Calculated properties

Task: estimate the HSE12s result for neutral antisite aluminum on the gallium sublattice (AlGa) (site 1 of 3) in monoclinic Ga$_{3}$Al$_{3}$N$_{5}$P (space group Cm, No. 8) (supercell of 36 atoms).
Answer: calculated largest eigenvalue gap in the neighborhood of the Fermi level 0.966 eV and calculated HOMO-LUMO gap 0.966 eV

Q: What does r2SCAN give for the (010) surface of InGa3N2Sb2 (space group Cm) (5.7 Å film)?
A: The ionisation energy is 5.11 eV.

Q: What does r2SCAN+rVV10 give for a sheet of Cu2CrSe4 (space group P-42m) (2 layers)?
A: The ionisation energy is 5.13 eV.

Q: What does HSE06 give for the (010) surface plane of monoclinic Ba$_{4}$SbBr$_{5}$ (space group C2/m, No. 12) (film 7.4 angstroms in thickness)?
A: The γ$_{surf}$ is 0.35 J m⁻².